First-principles data

At the r2SCAN meta-GGA level, the (100) surface of Ca3Mg2Al7 in C2/m (13.8 Å film) shows an electron work function of 3.4 eV.

At the HSE12 level, the (100) surface of Fe2Pd8Au in C2/m (13.2 Å film) shows an electron work function of 4.4 eV.

According to r2SCAN meta-GGA, a (110)-oriented WRu₃Al₂ surface in P4/mmm (t_film = 8.5 Å) has an electron work function of 4.9 eV.

At the SCAN+rVV10 level, a (112̄0)-oriented BaYPd₂Ga₂ surface in P3̄m1 (t_film = 9.0 Å) shows an electron work function of 3.2 eV.

At the HSE06 hybrid DFT level, the (100) surface of FeB in Cmcm (5.7 Å film) (remark: doubtful) shows an electron work function of 4.3 eV. In the lab, FeB (Pnma) shows a work function of 3.6 eV.

At the r2SCAN+rVV10 level, a (100)-oriented YCuSb₂ surface in P4/nmm (t_film = 10.6 Å) shows an electron work function of 4.4 eV.

According to DFT (PBEsol), a bromine-for-selenium substitution in a sheet of PtTa₂S₄Se₂ (site fraction 1/10) (remark: doubtful) has an electron work function of 5.1 eV.

At the HSE12s level, the (10-10) surface of ScPt3Al2 in P63/mmc (3.7 Å film) shows an electron work function of 4.5 eV.

According to r2SCAN+rVV10, a (101̄1)-oriented Co₂Al₃ surface in R3̄m (t_film = 7.1 Å) has an electron work function of 4.3 eV.

At the r2SCAN meta-GGA level, a (101)-oriented IrAuSn₄ surface in P4/mmm (t_film = 7.5 Å) shows an electron work function of 4.3 eV.

According to DFT (PBEsol), a (0001)-oriented BaSn₃ surface in P6₃/mmc (t_film = 8.1 Å) has an electron work function of 3.6 eV.

At the r2SCAN meta-GGA level, the (100) surface of Ti2PtSi2 in P4/mbm (9.3 Å film) shows an electron work function of 3.9 eV.

At the DFT (PBEsol) level, a slab model of the (111) surface of Ti₆Al₂C (~14 Å thick, indexed on the ordered crystal's axes, outermost Al replaced by Cd) shows an electron work function of 4.4 eV.

According to DFT (PBEsol), the (110) surface of Y2Ni3 in Cmce (4.4 Å film) has an electron work function of 3.3 eV.

At the r2SCAN meta-GGA level, a (110)-oriented MgNbRuAl surface in F4̄3m (t_film = 4.4 Å) shows an electron work function of 4.1 eV.

At the HSE06 hybrid DFT level, a slab model of the (100) surface of ZrVSb (~8 Å thick, indexed on the ordered crystal's axes) shows an electron work function of 4.2 eV.

At the MGGAC level, a (100)-oriented SrRhGe₃ surface in I4mm (t_film = 8.8 Å) shows an electron work function of 3.8 eV.

According to WC, a (101̄0)-oriented Ba₂SrAu₆ surface in P6/mmm (t_film = 7.1 Å) has an electron work function of 2.9 eV.

According to DFT-LDA, a (112̄0)-oriented B₄PAsSb₂ surface in R3m (t_film = 5.2 Å) has an electron work function of 5.3 eV.

According to rev-vdW-DF2, a (100)-oriented MgMo₂Si₂ surface in P4/mbm (t_film = 9.9 Å) has an electron work function of 4.2 eV.

At the HSE06 hybrid DFT level, the (100) surface of YFe2BSi in I4mm (5.6 Å film) shows an electron work function of 4.0 eV.

At the DFT (PBEsol) level, a (100)-oriented CaMg₅Ga₂ surface in Immm (t_film = 10.1 Å) shows an electron work function of 3.5 eV.

According to HSE12s, the (100) surface of Co2WSi2 in I4/mmm (3.5 Å film) (remark: doubtful) has an electron work function of 4.2 eV.

According to r2SCAN+D3(BJ), a (112̄0)-oriented Ti₂PdN surface in R3̄m (t_film = 4.4 Å) has an electron work function of 3.6 eV.